the transition state of the gas-phase ligand exchange BBr3 + Al(C2H5)3 → BBr2CH2CH3 + Al(C2H5)2Br, singlet path by ωB97X-D3(BJ) -> bond-breaking B···Br distance 1.96 Å, B-Br Mayer bond order (breaking bond) 1.11, bond-breaking Al···C distance 2.01 Å, Al-C Mayer bond order (breaking bond) 0.88, forming B–C bond length 2.59 Å, B–C Mayer bond order (forming bond) 0.21
ligand-exchange intermediate for BBr3(g) + AlI3(g) → BBr2I(g) + AlBrI2(g), 2S+1 = 1, both reactant-side and product-side bonds present by ωB97X-D3(BJ) -> B–Br separation for the bond that undergoes scission in the reaction 2.12 Å, Mayer bond order of the reaction's scissile B–Br bond 0.81, Al–I separation for the bond that undergoes scission in the reaction 2.59 Å, Mayer bond order of the reaction's scissile Al–I bond 0.78, B–I distance (bond formed in the reaction) 2.31 Å, Mayer bond order of the new B–I bond made by the reaction 0.83